Relaxed structures from a DFT study of the reaction O-Al(OiPr)2* + H2O → O-Al(OH)(OiPr)* + iPrOH (co-reactant's ligand exchange; following O-H* + Al(OiPr)3 → O-Al(OiPr)2* + iPrOH; the grafted Al is bonded to one O and one OH of the surface) on α-cristobalite SiO2(101) with 4.9 single silanols per nm²

They can include metastable forms, forms that only their symmetry keeps from distorting, and reference structures, such as a clean host or a free molecule. Many lattices were held, and may come from another functional. Learned potentials proposed many of the starting structures, and made any amorphous part.

A slab (1 Al, 3 C, 23 H, 66 O and 32 Si atoms), relaxed in r2SCAN+rVV10 with the first 40 atoms held:
125
Lattice="12.8567 0 0 -2.0524 12.6918 0 0 0 25" pbc="T T F"
H 7.08 2.814 6
H 3.353 5.987 6
H -0.375 9.16 6
H 8.755 12.333 6
H 1.73 0.184 6.474
H 10.859 3.357 6.474
H 7.132 6.53 6.474
H 3.405 9.703 6.474
O 5.86 1.102 7.332
O 2.133 4.275 7.332
O 11.262 7.448 7.332
O 7.535 10.621 7.332
Si 6.589 2.542 7.355
Si 2.862 5.715 7.355
Si -0.866 8.888 7.355
Si 8.264 12.061 7.355
Si 2.254 0.294 7.843
O 9.266 0.518 7.774
Si 11.383 3.467 7.843
O 5.539 3.691 7.774
Si 7.656 6.64 7.843
O 1.812 6.864 7.774
Si 3.929 9.813 7.843
O 10.942 10.037 7.774
O 0 2.816 7.898
O 9.129 5.989 7.898
O 5.402 9.162 7.898
O 1.675 12.335 7.898
Si 5.232 0.017 8.345
O 2.383 1.84 8.29
Si 1.505 3.19 8.345
O 11.512 5.013 8.29
Si 10.634 6.363 8.345
O 7.785 8.186 8.29
Si 6.907 9.536 8.345
O 4.058 11.358 8.29
O 7.806 2.577 8.414
O 4.078 5.75 8.414
O 0.351 8.923 8.414
O 9.48 12.096 8.414
Si 9.104 1.72 8.854
O 10.41 2.673 8.866
Si 5.377 4.895 8.854
O 6.684 5.844 8.868
Si 1.649 8.069 8.861
O 2.959 9.014 8.865
Si 10.775 11.238 8.854
O -0.774 12.191 8.867
O 5.295 0.649 9.823
O 1.546 3.796 9.842
O 10.67 6.984 9.83
O 6.938 10.158 9.83
O 8.887 1.168 10.354
O 5.164 4.351 10.364
O 1.435 7.543 10.376
O 10.531 10.684 10.35
O 0.059 2.129 11.246
O 1.82 11.586 11.176
Si 4.636 0.315 11.25
Si 0.866 3.53 11.276
O 9.207 5.315 11.254
Si 10.006 6.727 11.271
O 5.515 8.469 11.264
Si 6.289 9.897 11.279
O 3.583 1.511 11.573
O -0.116 4.756 11.623
O 8.992 7.935 11.601
O 5.268 11.095 11.618
Si 9.373 1.332 11.889
Si 5.659 4.513 11.897
Si 1.92 7.718 11.917
Si 11.062 10.841 11.873
O -0.317 10.22 11.983
O 10.846 0.699 12.07
O 7.133 3.898 12.091
O 3.399 7.093 12.082
O 9.501 2.89 12.327
O -1.692 12.397 12.319
O 5.762 0.362 12.404
Si 12.381 1.082 12.377
O 2.029 3.477 12.418
Si 8.676 4.276 12.386
O 5.733 6.054 12.38
O 11.164 6.721 12.399
Si 4.935 7.465 12.405
O 2.016 9.257 12.402
O 7.458 9.915 12.396
Si 1.194 10.659 12.373
Si 3.38 2.65 12.681
O 8.341 0.538 12.836
O 4.631 3.646 12.822
Si -0.363 5.877 12.771
Si 8.772 9.048 12.761
O 10.059 10.022 12.846
Si 5.039 12.194 12.792
O 0.906 6.869 12.853
O 1.277 11.484 13.729
O -0.212 1.722 13.851
O 8.944 4.914 13.863
O 5.193 8.122 13.871
H 12.339 2.62 14.03
H 8.666 5.826 14.025
H 4.895 9.029 14.035
O 3.153 1.811 14.123
O -0.604 5.103 14.184
O 8.526 8.268 14.171
O 4.829 11.41 14.182
H 11.345 5.144 14.511
H 7.623 8.336 14.506
H 2.314 1.991 14.591
H 4.165 11.862 14.789
Al 3.479 0.042 14.891
H 5.937 2.531 14.864
H 7.357 1.533 15.229
O 5.093 0.087 15.495
C 6.494 2.044 15.669
O 2.213 0.329 16.003
H -0.634 12.497 16.093
H 6.868 2.82 16.343
C 5.618 1.054 16.418
H 4.774 1.591 16.878
H 5.164 12.457 17.058
C 6.384 0.321 17.502
H 3.682 12.307 18.024
H 6.792 1.025 18.232

A slab (1 Al, 3 C, 23 H, 66 O and 32 Si atoms), relaxed in r2SCAN+rVV10 with the first 40 atoms held:
125
Lattice="12.8567 0 0 -2.0524 12.6918 0 0 0 25" pbc="T T F"
H 7.08 2.814 6
H 3.353 5.987 6
H -0.375 9.16 6
H 8.755 12.333 6
H 1.73 0.184 6.474
H 10.859 3.357 6.474
H 7.132 6.53 6.474
H 3.405 9.703 6.474
O 5.86 1.102 7.332
O 2.133 4.275 7.332
O 11.262 7.448 7.332
O 7.535 10.621 7.332
Si 6.589 2.542 7.355
Si 2.862 5.715 7.355
Si -0.866 8.888 7.355
Si 8.264 12.061 7.355
Si 2.254 0.294 7.843
O 9.266 0.518 7.774
Si 11.383 3.467 7.843
O 5.539 3.691 7.774
Si 7.656 6.64 7.843
O 1.812 6.864 7.774
Si 3.929 9.813 7.843
O 10.942 10.037 7.774
O 0 2.816 7.898
O 9.129 5.989 7.898
O 5.402 9.162 7.898
O 1.675 12.335 7.898
Si 5.232 0.017 8.345
O 2.383 1.84 8.29
Si 1.505 3.19 8.345
O 11.512 5.013 8.29
Si 10.634 6.363 8.345
O 7.785 8.186 8.29
Si 6.907 9.536 8.345
O 4.058 11.358 8.29
O 7.806 2.577 8.414
O 4.078 5.75 8.414
O 0.351 8.923 8.414
O 9.48 12.096 8.414
Si 10.774 11.238 8.842
Si 9.109 1.716 8.86
O 10.408 2.678 8.864
Si 5.377 4.892 8.857
O 6.682 5.844 8.869
Si 1.649 8.069 8.857
O 2.958 9.015 8.865
O -0.776 12.192 8.869
O 5.321 0.687 9.804
O 1.519 3.82 9.83
O 10.646 6.999 9.829
O 6.908 10.163 9.835
O 10.518 10.642 10.316
O 8.971 1.124 10.359
O 5.167 4.329 10.365
O 1.438 7.529 10.366
O 1.875 11.594 11.095
Si 4.661 0.335 11.223
O 0.071 2.176 11.305
Si 0.868 3.58 11.278
O 9.264 5.32 11.291
Si 10.015 6.755 11.294
O 5.563 8.469 11.321
Si 6.32 9.906 11.317
O 3.576 1.506 11.548
O -0.108 4.795 11.657
O 8.987 7.942 11.662
O 5.285 11.079 11.719
Si -1.741 10.817 11.804
Si 9.443 1.326 11.901
Si 5.69 4.481 11.894
Si 1.956 7.723 11.892
O -0.263 10.185 11.862
O 3.425 7.078 12.044
O 7.169 3.877 12.064
O 10.917 0.713 12.189
O -1.602 12.383 12.192
O 9.557 2.894 12.265
O 2.083 9.272 12.339
Si 1.234 10.653 12.27
O 5.782 0.404 12.378
Si 12.479 1.061 12.397
O 2.085 3.562 12.362
Si 8.705 4.261 12.389
O 5.741 6.018 12.371
O 11.204 6.797 12.39
Si 4.957 7.432 12.415
O 7.52 9.952 12.397
Si 3.389 2.665 12.636
O 8.379 0.556 12.839
O 4.682 3.589 12.832
Si -0.346 5.942 12.783
Si 8.833 9.094 12.802
O 10.136 10.053 12.832
Si 5.049 12.248 12.824
O 0.936 6.92 12.861
O 1.281 11.499 13.612
O 0.052 1.667 13.858
O 8.795 4.888 13.88
O 5.176 8.025 13.912
O 2.939 1.84 14.054
H 4.904 8.932 14.102
H 1.973 2.014 14.167
H 9.667 5.117 14.222
O -0.695 5.251 14.214
O 8.695 8.484 14.293
O 4.779 11.579 14.267
H -0.306 4.395 14.418
H 0.385 0.994 14.518
H 7.884 8.004 14.492
Al 3.15 0.063 14.756
H 4.052 11.965 14.805
H 9.784 11.987 14.954
H -0.941 10.757 15.098
O 1.531 0.072 15.408
O 4.638 0.091 15.623
C -1.147 11.537 15.847
C 10.21 11.739 15.93
H 4.84 0.704 16.329
H 9.724 10.821 16.267
H 9.972 12.544 16.633
H 0.53 10.971 17.098
C -0.552 11.115 17.178
H -0.992 10.174 17.517
H -0.742 11.882 17.934

A slab (1 Al, 3 C, 23 H, 66 O and 32 Si atoms), relaxed in r2SCAN+rVV10 with the first 40 atoms held:
125
Lattice="12.8567 0 0 -2.0524 12.6918 0 0 0 25" pbc="T T F"
H 7.08 2.814 6
H 3.353 5.987 6
H -0.375 9.16 6
H 8.755 12.333 6
H 1.73 0.184 6.474
H 10.859 3.357 6.474
H 7.132 6.53 6.474
H 3.405 9.703 6.474
O 5.86 1.102 7.332
O 2.133 4.275 7.332
O 11.262 7.448 7.332
O 7.535 10.621 7.332
Si 6.589 2.542 7.355
Si 2.862 5.715 7.355
Si -0.866 8.888 7.355
Si 8.264 12.061 7.355
Si 2.254 0.294 7.843
O 9.266 0.518 7.774
Si 11.383 3.467 7.843
O 5.539 3.691 7.774
Si 7.656 6.64 7.843
O 1.812 6.864 7.774
Si 3.929 9.813 7.843
O 10.942 10.037 7.774
O 0 2.816 7.898
O 9.129 5.989 7.898
O 5.402 9.162 7.898
O 1.675 12.335 7.898
Si 5.232 0.017 8.345
O 2.383 1.84 8.29
Si 1.505 3.19 8.345
O 11.512 5.013 8.29
Si 10.634 6.363 8.345
O 7.785 8.186 8.29
Si 6.907 9.536 8.345
O 4.058 11.358 8.29
O 7.806 2.577 8.414
O 4.078 5.75 8.414
O 0.351 8.923 8.414
O 9.48 12.096 8.414
Si 10.775 11.237 8.845
Si 9.108 1.716 8.859
O 10.408 2.676 8.864
Si 5.378 4.894 8.853
O 6.683 5.845 8.869
Si 1.65 8.07 8.859
O 2.959 9.016 8.864
O -0.776 12.193 8.868
O 5.315 0.681 9.808
O 1.519 3.804 9.839
O 10.644 6.994 9.831
O 6.918 10.171 9.828
O 10.527 10.643 10.321
O 8.953 1.127 10.356
O 5.169 4.333 10.36
O 1.445 7.544 10.374
O 1.847 11.612 11.122
Si 4.65 0.345 11.228
O 0.048 2.184 11.328
Si 0.859 3.579 11.287
O 9.257 5.328 11.307
Si 10.009 6.762 11.296
O 5.537 8.49 11.296
Si 6.309 9.92 11.299
O 3.579 1.531 11.545
O -0.106 4.809 11.649
O 8.984 7.955 11.65
O 5.277 11.104 11.674
Si 11.103 10.822 11.82
Si 9.424 1.327 11.898
Si 5.691 4.506 11.885
Si 1.95 7.744 11.905
O -0.275 10.195 11.904
O 7.16 3.885 12.071
O 3.419 7.099 12.072
O 10.894 0.703 12.171
O -1.617 12.39 12.202
O 9.544 2.895 12.265
O 5.749 6.047 12.348
Si 1.219 10.672 12.307
O 5.769 0.409 12.386
Si 12.45 1.058 12.407
O 2.065 3.554 12.386
Si 8.697 4.264 12.399
O 11.197 6.802 12.394
Si 4.958 7.457 12.407
O 2.073 9.292 12.36
O 7.496 9.956 12.391
Si 3.393 2.687 12.633
O 8.361 0.561 12.841
O 4.667 3.637 12.822
Si -0.349 5.949 12.781
Si 8.81 9.099 12.797
O 10.11 10.061 12.836
Si 5.039 12.241 12.809
O 0.925 6.936 12.865
O 1.271 11.52 13.65
O -0.025 1.662 13.88
O 8.78 4.873 13.896
O 5.212 8.058 13.895
O 3.045 1.861 14.073
H 4.938 8.966 14.086
O -0.684 5.246 14.21
H 9.64 5.153 14.23
O 4.774 11.534 14.233
O 8.648 8.47 14.276
H 2.136 2.083 14.356
H -0.348 4.359 14.372
H 0.329 1.027 14.54
H 7.797 8.066 14.478
Al 3.288 0.092 14.802
H 4.031 11.92 14.767
H 6.971 1.587 15.105
H 5.572 2.676 15.173
O 4.818 0.091 15.584
O 1.74 0.276 15.581
C 6.234 2.044 15.772
H -0.659 12.31 16.185
C 5.439 0.983 16.516
H 6.772 2.687 16.474
H 3.71 2.226 16.898
H 6.133 0.37 17.107
C 4.412 1.593 17.453
H 3.842 0.816 17.968
H 4.899 2.218 18.206

A slab (1 Al, 3 C, 23 H, 66 O and 32 Si atoms), relaxed in r2SCAN+rVV10 with the first 40 atoms held:
125
Lattice="12.8567 0 0 -2.0524 12.6918 0 0 0 25" pbc="T T F"
H 7.08 2.814 6
H 3.353 5.987 6
H -0.375 9.16 6
H 8.755 12.333 6
H 1.73 0.184 6.474
H 10.859 3.357 6.474
H 7.132 6.53 6.474
H 3.405 9.703 6.474
O 5.86 1.102 7.332
O 2.133 4.275 7.332
O 11.262 7.448 7.332
O 7.535 10.621 7.332
Si 6.589 2.542 7.355
Si 2.862 5.715 7.355
Si -0.866 8.888 7.355
Si 8.264 12.061 7.355
Si 2.254 0.294 7.843
O 9.266 0.518 7.774
Si 11.383 3.467 7.843
O 5.539 3.691 7.774
Si 7.656 6.64 7.843
O 1.812 6.864 7.774
Si 3.929 9.813 7.843
O 10.942 10.037 7.774
O 0 2.816 7.898
O 9.129 5.989 7.898
O 5.402 9.162 7.898
O 1.675 12.335 7.898
Si 5.232 0.017 8.345
O 2.383 1.84 8.29
Si 1.505 3.19 8.345
O 11.512 5.013 8.29
Si 10.634 6.363 8.345
O 7.785 8.186 8.29
Si 6.907 9.536 8.345
O 4.058 11.358 8.29
O 7.806 2.577 8.414
O 4.078 5.75 8.414
O 0.351 8.923 8.414
O 9.48 12.096 8.414
Si 5.379 4.895 8.85
Si 10.774 11.238 8.845
Si 9.107 1.716 8.858
O 10.409 2.675 8.865
O 6.683 5.846 8.87
Si 1.65 8.069 8.859
O 2.959 9.016 8.866
O -0.775 12.192 8.869
O 5.314 0.673 9.813
O 1.528 3.793 9.845
O 10.65 6.993 9.832
O 6.924 10.169 9.829
O 10.52 10.653 10.324
O 8.937 1.128 10.354
O 5.173 4.332 10.355
O 1.441 7.538 10.372
O 1.86 11.59 11.128
Si 4.659 0.325 11.235
O 0.067 2.148 11.316
Si 0.871 3.547 11.292
O 9.279 5.304 11.294
Si 10.023 6.743 11.297
O 5.54 8.48 11.284
Si 6.315 9.907 11.297
O 3.585 1.504 11.57
O -0.104 4.769 11.657
O 8.989 7.925 11.663
O 5.283 11.088 11.677
Si 11.102 10.813 11.823
Si 9.423 1.311 11.892
Si 5.703 4.507 11.875
Si 1.95 7.722 11.903
O -0.277 10.18 11.884
O 10.893 0.679 12.133
O 7.171 3.881 12.057
O 3.424 7.084 12.057
O -1.615 12.373 12.236
O 9.55 2.876 12.274
O 5.762 6.046 12.344
Si 1.215 10.649 12.302
O 5.776 0.386 12.396
Si 12.442 1.041 12.406
O 2.072 3.525 12.399
Si 8.709 4.25 12.391
O 11.211 6.774 12.395
Si 4.96 7.45 12.397
O 2.065 9.268 12.37
O 7.501 9.932 12.391
Si 3.413 2.679 12.64
O 8.368 0.544 12.843
O 4.68 3.64 12.81
Si -0.339 5.914 12.785
Si 8.815 9.077 12.801
O 10.115 10.038 12.835
Si 5.05 12.222 12.815
O 0.935 6.902 12.862
O 1.246 11.494 13.649
O -0.104 1.667 13.881
O 8.786 4.872 13.884
O 5.201 8.057 13.885
O 3.144 1.865 14.1
H 4.935 8.968 14.07
O -0.657 5.207 14.216
H 9.646 5.152 14.221
O 4.792 11.504 14.235
H -0.419 4.28 14.318
O 8.656 8.459 14.285
H 0.349 1.084 14.524
H 7.813 8.039 14.487
H 2.354 2.189 14.566
Al 3.305 0.069 14.789
H 4.069 11.895 14.792
H 5.907 2.39 14.884
H 7.206 1.335 15.47
O 4.827 0.051 15.591
O 1.787 0.356 15.594
C 6.34 1.929 15.776
H -0.626 12.451 16.251
H 6.693 2.729 16.432
C 5.325 1.052 16.491
H 4.481 1.68 16.823
H 4.703 12.414 17.389
C 5.922 0.359 17.701
H 3.124 12.423 18.194
H 6.297 1.089 18.423

A slab (1 Al, 3 C, 23 H, 66 O and 32 Si atoms), relaxed in r2SCAN+rVV10 with the first 40 atoms held:
125
Lattice="12.8567 0 0 -2.0524 12.6918 0 0 0 25" pbc="T T F"
H 7.08 2.814 6
H 3.353 5.987 6
H -0.375 9.16 6
H 8.755 12.333 6
H 1.73 0.184 6.474
H 10.859 3.357 6.474
H 7.132 6.53 6.474
H 3.405 9.703 6.474
O 5.86 1.102 7.332
O 2.133 4.275 7.332
O 11.262 7.448 7.332
O 7.535 10.621 7.332
Si 6.589 2.542 7.355
Si 2.862 5.715 7.355
Si -0.866 8.888 7.355
Si 8.264 12.061 7.355
Si 2.254 0.294 7.843
O 9.266 0.518 7.774
Si 11.383 3.467 7.843
O 5.539 3.691 7.774
Si 7.656 6.64 7.843
O 1.812 6.864 7.774
Si 3.929 9.813 7.843
O 10.942 10.037 7.774
O 0 2.816 7.898
O 9.129 5.989 7.898
O 5.402 9.162 7.898
O 1.675 12.335 7.898
Si 5.232 0.017 8.345
O 2.383 1.84 8.29
Si 1.505 3.19 8.345
O 11.512 5.013 8.29
Si 10.634 6.363 8.345
O 7.785 8.186 8.29
Si 6.907 9.536 8.345
O 4.058 11.358 8.29
O 7.806 2.577 8.414
O 4.078 5.75 8.414
O 0.351 8.923 8.414
O 9.48 12.096 8.414
Si 9.11 1.722 8.85
Si 5.379 4.891 8.849
O 10.41 2.68 8.863
O 6.678 5.851 8.865
Si 1.651 8.065 8.852
O 2.954 9.021 8.869
Si 10.774 11.238 8.851
O -0.772 12.186 8.869
O 5.253 0.616 9.847
O 1.543 3.833 9.822
O 10.686 7.023 9.813
O 6.886 10.171 9.832
O 8.949 1.157 10.35
O 5.197 4.294 10.339
O 1.462 7.479 10.349
O 10.516 10.673 10.342
O 0.146 2.117 11.234
O 9.19 5.364 11.179
Si 9.996 6.766 11.241
Si 4.623 0.401 11.318
Si 0.884 3.559 11.262
O 5.438 8.576 11.335
Si 6.253 9.981 11.305
O 1.754 11.691 11.34
O 3.613 1.63 11.628
O -0.168 4.741 11.591
O 8.983 7.974 11.57
O 5.279 11.208 11.678
Si 9.44 1.408 11.874
Si 5.694 4.528 11.863
Si 1.923 7.656 11.888
Si 11.044 10.836 11.862
O -0.343 10.185 11.974
O 10.901 0.772 12.132
O 7.166 3.92 12.115
O 3.401 7.062 12.149
O 9.589 2.983 12.217
O 5.811 6.105 12.187
Si 8.708 4.328 12.336
O 2.008 9.213 12.32
O -1.659 12.387 12.288
Si 12.455 1.099 12.382
O 2.044 3.613 12.389
O 11.149 6.748 12.379
Si 4.947 7.451 12.39
O 7.455 9.97 12.386
Si 1.162 10.607 12.382
O 5.767 0.429 12.454
Si -0.401 5.863 12.737
Si 8.743 9.07 12.74
O 8.367 0.703 12.831
Si 3.377 2.771 12.753
O 4.645 3.771 12.834
O 0.879 6.852 12.833
Si 5.092 12.336 12.848
O 10.033 10.045 12.851
O -0.16 1.798 13.837
O 8.927 5.048 13.787
O 5.144 7.991 13.922
O 1.275 11.123 13.903
H 9.826 4.985 14.145
O -0.757 5.132 14.149
O 8.374 8.298 14.128
H 0.742 1.737 14.184
O 3.024 2.098 14.195
H 8.663 7.378 14.201
H 6.06 8.143 14.204
H -0.42 4.237 14.28
O 5.054 11.751 14.33
H 3.615 1.412 14.52
H -1.037 8.6 14.489
H 4.452 11.027 14.627
H 3.992 9.035 14.92
Al 1.819 10.067 15.14
H -1.126 11.067 15.141
O 3.487 9.81 15.213
C -1.197 8.329 15.54
H -0.707 7.373 15.735
H 10.583 8.214 15.691
C -1.285 10.763 16.18
O 0.775 9.475 16.301
C -0.643 9.413 16.446
H 10.494 10.719 16.355
H -0.861 11.528 16.838
H -0.824 9.132 17.492
